First-principles data

## amorphous In-Ga-Zn oxide (In:Ga:Zn = 3:1:1), O atom (bonded to 2 In and 2 Zn; 3.33 Å from the defect) at interstitial H (charge -1; as a hydroxyl; nearest metals In at 2.7 Å, In at 2.8 Å, In at 2.9 Å, In at 3.0 Å and Zn at 3.1 Å)
HSE06 on r2SCAN geometries results
remark: such values missed their lab check; a learned potential made the glass; metals trap two of the electrons, and in HSE06 such forms are almost never as stable as charge +1; includes a lasting rearrangement of the glass
¹⁷O QCC (C_Q): 2.37 MHz

## monoclinic HfO2, substitutional arsenic on the hafnium site, charge -2, spin 1/2, about C1 symmetry, nucleus: O with 3 Hf at 2.05 to 2.15 Å, 2.95 Å from the atom with the most spin
HSE results
remark: this charge is never the stable one
isotropic hyperfine interaction with the oxygen-17 nucleus: -12.3 MHz
¹⁷O dipolar hyperfine coupling T (A∥ = a_iso + 2T): -1.85 MHz
¹⁷O nuclear quadrupole coupling e²Qq/h: 1.05 MHz
η_EFG: 0.35
local spin population from Voronoi analysis: 0.021 electrons
Ns↑ − Ns↓ in the atom's PAW sphere: 0.001 electrons

## the gas-phase reaction BH2F → BHF + H
PBE0-D3(BJ) results
remark: not checked against measurements
bond dissociation enthalpy, ΔH_298: 419.6 kJ/mol
ΔS(298 K, 1 bar) for the reaction: 120 J/(mol K)

## wurtzite AlN(0001) capacitor with short-circuited Ag(111) electrodes, 8 cation layers thick, fcc Ag strained to match the film, abrupt interfaces, single domain, layers numbered along the polarization direction
r2SCAN+rVV10 results
remark: not checked against measurements; the electrode is strained by up to 5.3%; an electrode reconstructed
local density of states at the Fermi energy in cation plane 1: 0.0017 per eV per cation
local density of states at the Fermi energy in cation plane 2: 0.00060 per eV per cation
local density of states at the Fermi energy in cation plane 3: 6e-05 per eV per cation
local density of states at the Fermi energy in cation plane 4: 8.1e-06 per eV per cation
local density of states at the Fermi energy in cation plane 5: 5.5e-05 per eV per cation
local density of states at the Fermi energy in cation plane 6: 0.00035 per eV per cation

## amorphous InGaZnO4 of low density (5.24 g/cm³), O atom (neighbours Ga at 1.87 Å (which has 4 O), Zn at 2.08 Å (4 O), Zn at 2.13 Å (4 O), In at 2.19 Å (6 O)), defect-free, quenched sample 2
LAK ΔSCF on r2SCAN geometries results
remark: not checked against measurements; a learned potential made the glass
O 1s core-level shift (CLS) from the mean O binding energy in the pristine film: 0.23 eV

## gaseous Ir(CO)(PF3)⁺, singlet, cation of: carbonyl(trifluorophosphine)iridium
r2SCAN-D4//ωB97X-D3(BJ) results
singlet–triplet electronic energy gap (ET − ES): 0.70 eV

## a-In-Ga-O (cation ratio In:Ga = 1:2), O atom (bonded to 1 In and 3 Ga; 3.96 Å from the defect) at interstitial H (charge +1; as a hydroxyl; nearest metals Ga at 2.4 Å, Ga at 2.5 Å, In at 2.6 Å, In at 2.9 Å and In at 3.1 Å)
LAK on r2SCAN geometries results
remark: such values missed their lab check; a learned potential made the glass
¹⁷O QCC (C_Q): 4.72 MHz

## NH2-covered Si-terminated NbSi2(10-12), 1.53 nm² surface supercell
RPBE//rev-vdW-DF2 results
remark: not checked against measurements
E_f per adsorbate at 0.7 nm⁻² (average, referenced to NH3(g) and H2(g)): -0.79 eV
E_f per adsorbate at 2.0 nm⁻² (average, referenced to NH3(g) and H2(g)): -0.76 eV
E_f per adsorbate at 3.9 nm⁻² (average, referenced to NH3(g) and H2(g)): -0.57 eV
E_f per adsorbate at 5.9 nm⁻² (average, referenced to NH3(g) and H2(g)): -0.46 eV

## hydrogenated amorphous silicon carbide (SiC:H) with 42% H (modelled as Si40C44H60), reaction Si-Si + HCl → Si-Cl + H-Si of one molecule with one Si-Si bond, at one 2.39 Å bond picked as typical, with the attacked Si bonded to 2 C and 2 Si, and the leaving Si to 1 H, 2 C and 1 Si at angles of 98°, 116° and 116° to the bond
r2SCAN+rVV10 results
remark: this method missed its lab check on reaction energies; the glass is a bond-switching model
change in Gibbs free energy on reaction at 1 bar per gaseous species and 25 °C: -0.04 eV
change in Gibbs free energy on reaction at 1 bar per gaseous species and 400 °C: 0.56 eV
change in Gibbs free energy on reaction at 1 bar per gaseous species and 900 °C: 1.32 eV

## a-InGaZnO (In:Ga:Zn = 5:1:3), In atom (bonded to 5 O at 2.09 to 2.18 Å), melt-quench model no. 3, without defects
r2SCAN with semicore states results
remark: such values missed their lab check, which had only other elements; a learned potential made the glass
QCC C_Q for In-115: 284 MHz

## α-AlF3(01-12) with one extra AlF3 formula unit, ligand transfer F* + SiCl4 → Cl* + SiFCl3, which hands Cl to the added Al atom (originally bonded to 5 F; already with 2 Cl in place of as many F), surface unit cell of 1.92 nm²
r2SCAN+rVV10 results
remark: not checked against measurements; other bonds change too; the product has a lower form
reaction energy at infinite separation of both reactants and products: 0.60 eV
product desorption energy: 1.33 eV

## Al2O3 on Si(001) with an interfacial SiO2 layer, O atom (bonded to 2 Si at 1.63 to 1.65 Å with an angle of 150°; 1.7 Å from the defect's centre; 0.1 Å into the amorphous SiO2 from the Si/SiO2 interface at the channel's lower face) at a Si dangling bond (backed by two Si and one O) (charge 0; spin moment 1 μB; 0.5 Å into the Si from the Si/SiO2 interface at the channel's lower face) in a stack
HSE results
remark: one small model of the interface
ground-state O partial charge from intrinsic atomic orbitals: -0.88 e

## cubic iridium germanide (Ir3Ge7) [Im-3m], after r2SCAN structural relaxation
PBEsol + Boltzmann transport with a constant mean free path results
remark: not checked against measurements
transverse orbital magnetoresistance ratio averaged over three axes for field times mean free path of 100 T nm: 5.1 %
transverse orbital magnetoresistance ratio averaged over three axes for field times mean free path of 1000 T nm: 170 %
orbital LMR at B × MFP = 100 T nm (mean of three axes): 1.8 %
orbital LMR at B × MFP = 1000 T nm (mean of three axes): 8.2 %

## rutile MgF2, substitutional carbon on the fluorine site
DD-RSH-CAM results
remark: the host's gap may be too wide
(+3/+2) level relative to the valence band maximum: 6.60 eV
(+3/+2) level's depth below the conduction band minimum: 7.61 eV
(+2/0) level relative to the valence band maximum: 7.66 eV
(+2/0) level's depth below the conduction band minimum: 6.55 eV
(0/-1) level relative to the valence band maximum: 10.65 eV
(0/-1) level's depth below the conduction band minimum: 3.55 eV

## t-ZrO2(100) (space group P42/nmc) between Ti-terminated TiN(111) electrodes in short circuit, 8 cation planes thick, clamped to the polar phase's lattice, pseudocubic indices, fourfold axis in the plane along the polar phase's long axis, rock-salt TiN strained to fit the film, abrupt single-domain model
PBEsol on r2SCAN+rVV10 geometries results
remark: not checked against measurements; a band edge is near the Fermi level in r2SCAN+rVV10, so carriers may spill into the film
electric field across the film thickness (magnitude): 0.0 MV/cm

## alpha-GeTe [R3m], Be on Ge's site, with the pure elements as reservoirs
HSE results
remark: not checked against measurements
formation energy with the Fermi level at midgap: -0.04 eV
most stable charge state with the Fermi level at midgap: 0.00 e
formation energy E_f of the defect with charge 0 for a Fermi level at the top of the valence band: -0.04 eV

## amorphous In-Ga-Zn oxide (In:Ga:Zn = 1:3:6), O atom (bonded to 1 Ga and 2 Zn; 3.20 Å from the defect) at interstitial H (charge -1; as H on metal; nearest metals Ga at 1.6 Å, Zn at 2.1 Å, In at 2.7 Å, Zn at 3.2 Å and Ga at 3.3 Å)
HSE06 on r2SCAN geometries results
remark: such values missed their lab check; a learned potential made the glass; usually not the lowest form at this charge; includes a lasting rearrangement of the glass
¹⁷O QCC (C_Q): 4.85 MHz

## activated complex for chlorine diffusion into the silicon-terminated (111) face of NiSi2, Cl areal density 2.0 nm⁻², path endpoints: lowest-energy subsurface sites ≤ 2.58 Å and 2.58–5.16 Å deep
rev-vdW-DF2 results
remark: a whole plane shifted sideways, so it may depend on the slab's size
largest shift in a host atom's position: 1.03 angstrom
lattice distortion energy of the host: 4.06 eV

## a-Ga-Zn-O (cation ratio Ga:Zn = 1:5), Zn atom (bonded to 3 O and 1 H; to 4 O without the defect; 1.68 Å from the defect) at an O vacancy holding one H (charge +1; as H on metal; the missing O was bonded to 4 Zn; nearest metals Zn at 1.7 Å, Zn at 2.1 Å, Zn at 2.8 Å, Zn at 3.2 Å and Zn at 3.6 Å)
r²SCAN results
remark: not checked against measurements; a learned potential made the glass; includes a lasting rearrangement of the glass; without the cell's charged background, about 0.2 eV higher per unit of positive charge; with the core hole its sign may differ
initial-state Zn 1s core-level binding energy shift relative to the Zn average in the defect-free film: 0.61 eV
Zn 1s binding energy shift in the initial-state approximation, relative to the same atom without the defect: 0.56 eV

## gas-phase reaction Si(nPr)(OMe)3 → SiH(OMe)3 + propene
PBE0-D3(BJ) results
imaginary frequency of the transition state (absolute value): 560 cm-1
C-H distance of the breaking bond at the TS: 1.788 angstrom
Si-C distance of the breaking bond at the TS: 2.139 angstrom
d(Si-H) of the forming bond in the transition state: 1.587 angstrom

## gas-phase dissociation WO2(OEt)2 → WO2(OEt) + OEt
ωB97M-V//ωB97X-D3(BJ) results
remark: not checked against measurements; a structure keeps a stray imaginary mode
BDE at 0 K: 4.52 eV

## gaseous OsO3⁺, doublet, cation of: osmium trioxide
ωB97X-D3(BJ) results
center-to-ligand Os-O separation: 1.662 angstrom
angle between two Os–O bonds: 114 degrees

## gaseous MoOCl(OEt)⁺, doublet, cation of: chloro(ethoxo)oxomolybdenum
ωB97X-D3(BJ) results
zero-point energy: 2.056 eV

## gas-phase protolysis Cu(Me-amd) + CH3OH → Cu(CH3O) + HMe-amd, HMe-amd: N,N'-dimethylacetamidine, Me-amd: N,N'-dimethylacetamidinate
ωB97X-D3(BJ) results
bond length r(Cu–N) (reactant 1, reacting bond): 2.03 angstrom
Mayer bond order of the reacting Cu-N bond in the first reactant: 0.94
first reactant's Hirshfeld charge on copper: 0.38 e
second reactant's reacting H–O bond length: 0.96 angstrom
Mayer's bond order for the reacting hydrogen-oxygen bond in the second-listed reactant: 0.98

## otherwise H-passivated 4H-SiC(000-1) surface with bilayer-high steps, reaction Cl* + H* → HCl(g) (recombinative desorption) at an atom of a step's edge and the lower terrace's nearest (Si-Cl and C-H), surface cell area 2.62 nm²
rev-vdW-DF2//r2SCAN+rVV10 results
remark: not checked against measurements
reaction energy to the separated products: 4.46 eV
reaction energy, final state = products on the surface before desorption: 4.06 eV
desorption energy of the gaseous product: 0.40 eV

## single Mo adatom on the Mo_0.75Pt_0.25 surface alloy on Mo(110) (alloyed in the top layer only)
r2SCAN+rVV10 results
remark: the added element's arrangement is assumed
nearest-neighbor Mo distance at the lowest-energy site: 2.39 angstrom
height above the topmost atom of the clean surface at the most stable adsorption site: 1.61 angstrom
net Bader charge at the lowest-energy adsorption site: 0.13 e
adatom spin moment magnitude (Hirshfeld) at the preferred adsorption site: 0.00 μ_B

## electron-attachment-induced fragmentation of vapor-phase GaCl2Br into GaCl2⁻ and neutral Br
r2SCAN-D4//ωB97X-D3(BJ) results
remark: not checked against measurements
thermodynamic energy threshold E_thr at 0 K: 0.59 eV

## ceria (CeO2) [Fm-3m], interstitial Zn
HSE results
remark: a lower state may be missing; this method missed its lab check on levels
no-phonon line energy for hole trapping by the defect in charge state +1: 3.07 eV
lattice relaxation energy for hole capture by the +1 charge state: 0.81 eV
mean energy of the phonons coupled to hole capture by a centre of charge +1: 65 meV
Huang–Rhys factor (lower bound) for hole capture in the +1 charge state: 12.5
classical barrier for nonradiative hole capture in charge state +1: 1.58 eV
emission peak energy for radiative hole capture in charge state +1: 2.26 eV

## amorphous phosphosilicate with a 1:8 phosphorus-to-silicon atom ratio (represented by Si32P4O74), reaction P-O + HCl → P-Cl + H-O of one molecule with one P-O bond, single 1.6 Å bond picked for low TS energy, attacked P 4-fold coordinated by O, leaving O 2-fold coordinated by P, bond angle at that O 133°
PBE0-D3(BJ) on r2SCAN+rVV10 geometries results
remark: the glass is a bond-switching model
calculated Eg(Γ) before the molecule arrives: 7.79 eV
calculated Eg(Γ) of the cell in the reactant complex: 7.53 eV
calculated Γ-point band gap of the product supercell: 7.52 eV

## gaseous Ga(EtCp)3
PBE0-D3(BJ) results
total dipole moment: 0.31 D
HOMO energy, E_HOMO: -5.98 eV
calculated E_LUMO − E_HOMO: 5.28 eV
zero-point vibrational energy (ZPVE): 1100.0 kJ/mol
molar entropy under standard conditions of pressure, 298 K: 674 J/(mol K)
ω of the strongest IR band (harmonic): 849 cm-1

## a-InGaZnO (In:Ga:Zn = 4:1:1), O atom (bonded to 3 In and 1 Zn; 2.89 Å from the defect) at interstitial H (charge -1; as H on metal; nearest metals In at 1.8 Å, In at 2.5 Å, In at 2.9 Å, Zn at 3.3 Å and Zn at 3.5 Å)
r²SCAN results
remark: such values missed their lab check; a learned potential made the glass; usually not the lowest form at this charge; includes a lasting rearrangement of the glass
¹⁷O QCC (C_Q): -2.60 MHz
quadrupolar asymmetry: 0.59

## the reaction CH3CH2CH2* → CH3CH2CH* + H* on Ru/Si-terminated CsCl-type RuSi(110)
rev-vdW-DF2 results
remark: not checked against measurements
reaction energy with each species adsorbed separately: 0.39 eV